{"formula": "clean amorphous InGaZnO4 surface", "case": "surface O atom (bonded to 3 Zn, and to Al of the adsorbate; 1.6 Å below the adsorbate-free surface's top heavy atom) beside reacted AlEt3 (split into C4H10Al (on O) and C2H5 (on Ga)), coverage 0.86 per nm²", "xc": "r²SCAN+rVV10", "remark": "one small patch, and a learned potential made the glass; other products may be lower", "shortest O–Zn bond [Å]": 1.85, "longest O–Zn bond [Å]": 2.13, "substrate–adsorbate bond distance d(O–Al) [Å]": 1.87}
{"formula": "hydroxylated wurtzite ZnO(10-10), with 3.0 terminal OH, 3.0 bridging OH and 3.0 H2O per nm²", "case": "surface O atom (bonded to 4 Zn; 2.6 Å below the surface's top heavy atom; one of 8 alike)", "xc": "r²SCAN+rVV10", "shortest O–Zn bond [Å]": 1.95, "longest O–Zn bond [Å]": 1.99}